Calculated properties

Task: estimate the r2SCAN meta-GGA result for Zr3PtN (Cmcm, no. 63).
Answer: bulk modulus B 179 GPa

Q: What does r2SCAN meta-GGA give for Ca2RhAg3 (R-3m, no. 166)?
A: The bulk modulus B is 79 GPa.

Task: estimate the r2SCAN+rVV10 result for GaAlTeS (P3m1, no. 156).
Answer: bulk modulus B 29 GPa

Q: What does r2SCAN meta-GGA give for RhPd3Si2 (Pmc21, no. 26)?
A: The bulk modulus B is 194 GPa.

Q: What does r2SCAN meta-GGA give for HfZr (Pmma)?
A: The bulk modulus B is 103 GPa.

Task: estimate the r2SCAN meta-GGA result for Ti6Ni7Ga16 (Fm-3m, no. 225).
Answer: bulk modulus B 137 GPa

Q: What does r2SCAN meta-GGA give for Ti5ZnIn2 (I4/mmm, no. 139)?
A: The bulk modulus B is 101 GPa.

Q: What does r2SCAN meta-GGA give for Cu2As2O7 (copper(II) pyroarsenate) (C2/c, no. 15)?
A: The bulk modulus B is 77 GPa.

Task: estimate the r2SCAN+rVV10 result for C4H14O6P2Sn (P21/c, no. 14).
Answer: bulk modulus B 13 GPa

Q: What does r2SCAN meta-GGA give for MgPt3Zn2 (P4/mmm, no. 123)?
A: The bulk modulus B is 174 GPa.

Task: estimate the r2SCAN meta-GGA result for Nd2SiO5 (neodymium monosilicate) (P21/c, no. 14).
Answer: bulk modulus B 114 GPa

Q: What does r2SCAN meta-GGA give for Ba4Au3Sn (Pmm2, no. 25)?
A: The bulk modulus B is 32 GPa.

Q: What does r2SCAN meta-GGA give for Y3GaSi3 (Imm2, no. 44)?
A: The bulk modulus B is 92 GPa.

Q: What does r2SCAN meta-GGA give for ScTiIn2 (P4/mmm)?
A: The bulk modulus B is 82 GPa.

Task: estimate the r2SCAN+rVV10 result for RbSn2Br5 (I4/mcm).
Answer: bulk modulus B 16 GPa

Task: estimate the r2SCAN meta-GGA result for Ti2Nb3Cu2 (C2/m, no. 12).
Answer: bulk modulus B 147 GPa

Q: What does r2SCAN meta-GGA give for Sc4AgGa12 (Im-3m)?
A: The bulk modulus B is 86 GPa.

Q: What does r2SCAN meta-GGA give for TaW7 (P4/mmm)?
A: The bulk modulus B is 305 GPa.

Q: What does r2SCAN+rVV10 give for SnTe2 (tin ditelluride) (P21/m, no. 11)?
A: The bulk modulus B is 25 GPa.

Task: estimate the r2SCAN meta-GGA result for Ca2Pd4Ga3Si (P-4m2, no. 115).
Answer: bulk modulus B 91 GPa

Task: estimate the r2SCAN meta-GGA result for Ni4AgAl5 (P4/mmm, no. 123).
Answer: bulk modulus B 154 GPa

Task: estimate the r2SCAN meta-GGA result for Zr2Mn3Fe (Ama2).
Answer: bulk modulus B 86 GPa

Task: estimate the r2SCAN meta-GGA result for MgPdAu (Cmcm, no. 63).
Answer: bulk modulus B 119 GPa

Q: What does r2SCAN meta-GGA give for Y3Au7Sn3 (P63/m)?
A: The bulk modulus B is 95 GPa.